First-principles data

r2SCAN gives orthorhombic RuAu5Zn6 (Cmmm) a Vzz(Ru) of 3.70 ×10²¹ V/m², an asymmetry parameter η of the Ru EFG tensor of 0.79, a modulus of the ruthenium nuclear quadrupole coupling e²Qq/h of 41.1 MHz and a highest nuclear quadrupole resonance frequency of ruthenium of 11.3 MHz.